Computed values

- tetragonal Fe2AlSi in P4/mmm, Co_Fe center, 1 in 16: GGA-PBEsol DOS within ~0.4 eV of E_F 0.807 states/eV per atom
- FeCo4, (0001) film, about 8 Å thick ({111} on the underlying cubic axes), with Mn for the outermost Co: WC calculated energy gap 0.00 eV
- Ba2SrMg in P4/mmm, (110) surface, 9.2 Å film: GGA-PBEsol electron work function 2.57 eV
- orthorhombic BaSrCdPBi(100) surface in Cmc2_1, 4.6 Å film: HSE06 hybrid DFT calculated E_g (direct) 0.728 eV
- rhombohedral Ta2NbWC4(11-20) surface in R3m, 4.7 Å film: r2SCAN meta-GGA calculated energy gap 0.00 eV
- trigonal Sn2GeS3Se3 in P3m1, Sb_Se center (site 2 of 3), 1 in 12: r2SCAN+rVV10 (remark: doubtful: it includes the strain energy of another functional's geometry) substitution energy E_sub 1.37 eV
- orthorhombic SnGe2Se2Te(110) surface in Cmc2_1, 5.7 Å film: GGA-PBEsol electron affinity (EA) 3.49 eV
- cubic UCo(110) surface in I2_13, 4.4 Å film: SOGGA calculated energy gap 0.00 eV
- Mn2Fe2PtNi in Amm2: HSE12s DOS within ~0.4 eV of E_F 0.391 states/eV per atom, spin polarization near the Fermi level -56.33 %, maximum site-projected spin moment 3.973 μ_B
- monoclinic Hg2Zn6SeSTe6 in Cm: SevenNet-l3i5 (machine-learned potential) volume 29.3 Å³ per atom
- trigonal FrAu3Se2 in P-3m1, S_Se center, 1 in 12: DD-RSH-CAM calculated widest gap in the density of states around E_F 3.631 eV, calculated occupied-unoccupied gap 3.631 eV
- ScCr2Ga4 in I4/mmm, (101) surface, 3.9 Å film: SOGGA DOS within ~0.2 eV of E_F 0.900 states/eV per atom, maximum site-projected spin moment 0.001 μ_B
- BaPdGe2 in R-3m: DFT-LDA DOS within ~0.2 eV of E_F 0.363 states/eV per atom, mean Fermi speed 5.564 10⁵ m/s
- L21 MnCo2Al(110) surface, 4.0 Å film: SevenNet-l3i5 (machine-learned potential) surface energy γ 2.09 J m⁻²
- cubic MgAuSb(110) surface in F-43m, 13.7 Å film: GGA-PBEsol surface energy γ 0.71 J m⁻²
- In2Ga3PSb4 in Cm, neutral Ga vacancy (next to 3 P and 1 Sb), 30-atom cell, from the pure elements: DFT-LDA (remark: doubtful: it includes the strain energy of another functional's geometry) formation enthalpy 2.43 eV
- rhombohedral PtPd2Ge4(11-20) surface in R-3m, 9.8 Å film: HSE06 hybrid DFT DOS within ~0.2 eV of E_F 0.287 states/eV per atom
- monoclinic Pb2Sn6Se7S in Cm: rev-vdW-DF2 electron band mass 0.20 mₑ
- Zn2Ga in I4/mmm, Cd substituting for Ga, 1 in 9: r2SCAN meta-GGA substitution energy E_sub 0.16 eV
- Sc2PAs in P63/mmc: GGA-PBEsol DOS within ~0.2 eV of E_F 0.176 states/eV per atom
- trigonal TiV8Mo3 in P3m1, Mn_V center (site 1 of 4), 1 in 24: HSE06 hybrid DFT DOS within ~0.4 eV of E_F 0.436 states/eV per atom
- Pt3Pd2, thin (110)-oriented layer, about 8 Å thick ({100} on the underlying cubic axes): DFT-LDA DOS within ~0.2 eV of E_F 1.769 states/eV per atom
- orthorhombic NdCoGe2(001) surface in Cmcm, 4.1 Å film: GGA-PBEsol (remark: doubtful) DOS within ~0.2 eV of E_F 1.959 states/eV per atom
- orthorhombic MgVO3 in Cmcm, Au_Mg center, 1 in 6: r2SCAN+rVV10 total spin magnetic moment of the cell 5 μ_B, maximum site-projected spin moment 0.788 μ_B